B6P5N (space group P31m); DFT-PBE; empirical Vickers hardness estimate 26.46 GPa; polycrystalline P-wave velocity 11.71 km/s; transverse sound velocity vt of the polycrystalline aggregate 7.606 km/s; θD from elastic constants 1128 K
Pb4Te3Se (space group Pm-3m, no. 221); rev-vdW-DF2; θD from elastic constants 183.2 K
Ta2O5 (space group Cmmm, no. 65), tungsten dopant on a tantalum site (W_Ta), 12.5% W; DFT-PBEsol; lattice constant a 3.837 Å; cell parameter along the b axis 12.99 Å; cell parameter along the c axis 3.858 Å; average bond length at the dopant site (6 nearest neighbors) 1.947 Å; per-atom volume change ΔV/V0 -0.584 %
ZnCd2MgS4 (space group P3m1, no. 156), (11-20) surface, 8.0 Å film; DFT-PBEsol; mean NN distance 2.379 Å; separation of the film's two opposite outermost atomic planes 6.587 Å; shortest nearest-neighbor distance 2.246 Å